{"compound": "Cu3Fe", "space_group": "Fm-3m", "method": "MACE-MPA-0 (machine-learned potential)", "remark": "without LO-TO splitting", "highest optical phonon frequency at Γ [cm⁻¹]": 230}
{"compound": "rhombohedral NaPO₃", "space_group": "No. 167", "system": "+3% (0001) biaxial strain", "method": "HSE06@PBE", "computed energy band gap [eV]": 5.48}